Calculated properties

Q: What does PBEsol give for monoclinic NbSi₈Ti₂Zr (space group Cm)?
A: The cell volume per atom is 14.7 Å3/atom.

Q: What does PBEsol give for orthorhombic Ga₂InSb₃ (space group Imm2)?
A: The cell volume per atom is 30.5 Å3/atom.

Task: estimate the PBE result for a (100) film of NiPt (about 9 Å thick ({111} on the underlying cubic axes), with Cu for the outermost Pt).
Answer: density of states within about 0.2 eV of the Fermi energy 1.310 states/eV per atom, spin polarization near E_F -61.87 % and maximum spin magnetic moment on a single atom 0.725 μ_B

Task: estimate the r²SCAN result for the (010) monoclinic caustic soda surface (film thickness 8.4 Å).
Answer: ionization potential (IP) 4.46 eV

Task: estimate the PBEsol result for the (110) surface of RuFe2Ni (space group P4/mmm) (6.3 Å film).
Answer: density of states within about 0.2 eV of the Fermi energy 1.571 states/eV per atom, spin polarization near E_F -11.08 % and maximum spin magnetic moment on a single atom 2.632 μ_B

Q: What does PET-OMat-S (machine-learned potential) give for a neutral native In interstitial in monoclinic ordered In₀.₁₂₅Ga₀.₇₅Al₀.₁₂₅N (space group Pm) (relative to the pure elements, supercell of 32 atoms)?
A: The formation enthalpy is 8.62 eV.

Q: What does PBEsol give for a neutral native Ti interstitial in fcc titanium (27-atom simulation cell)?
A: The density of states within about 0.4 eV of the Fermi energy is 1.521 states/eV per atom.

Task: estimate the PBE result for the (001) surface of Fe2Pt3Ni (space group P2/m) (13.2 Å film).
Answer: net magnetization 1.32 μB per atom